Computed values

compound, space group, case, method, remark, result
CuWO₃F₂, No. 11, "V_{F}[0], μ_F at the F-rich limit", DFT-r2SCAN, -, defect formation energy (no ionic relaxation) 4.26 eV; change in total magnetic moment 0.9 μB
LaCuZnP₂, No. 156, "(101̄2)-oriented surface, P termination above LaCu, from the bulk band edges", DFT-HSE06, -, electron affinity χ 3.43 eV
Bi2Te3-type In₂Te₃, -, "(101̄1)-oriented surface, Te termination above In and Te", r2SCAN+rVV10, -, out-of-plane displacement of outer tellurium atoms (positive away from the slab centre) 0.35 Å
Zr₂Al₃C₄, No. 194, "(0001)-oriented surface, Al termination above C", DFT-r2SCAN, -, work function Φ 2.85 eV
monoclinic ZrO2, P21/c, La on Zr's site next to Si on Zr's site, DFT-HSE06, -, "association energy (La_{Zr}[−1] + Si_{Zr}[+1] -> (La_{Zr}–Si_{Zr})[0], isolated defects minus complex) 1.06 eV; association energy (La_{Zr}[−1] + Si_{Zr}[0] -> (La_{Zr}–Si_{Zr})[−1], isolated defects minus complex) 0.68 eV"
Cs3Pr2PmS6, C2/m, "Mg on Pr's site, in the growth that favours it most", r2SCAN+rVV10 with HSE06 band edges, further charges may be stable, formation energy in the +3 charge state with the Fermi level at the valence band maximum -0.24 eV; formation energy in the +2 charge state with the Fermi level at the valence band maximum 0.51 eV; formation energy in the +1 charge state with the Fermi level at the valence band maximum 0.86 eV; formation energy in the -1 charge state with the Fermi level at the valence band maximum 2.54 eV
Mg3Te2Se, Cc, "Li on Mg's site, site 4a at 0 0.07 0", DD-RSH-CAM, further charges may be stable, (0/−1) level relative to the valence band maximum 0.86 eV; (0/−1) level's depth below the conduction band minimum 3.06 eV
Dy₃AgGeS₇, No. 173, Hᵢ, r2SCAN with HSE06 band edges, 4f levels left out, (+1/−1) level relative to the valence band maximum 1.57 eV; (+1/−1) level's depth below the conduction band minimum 1.36 eV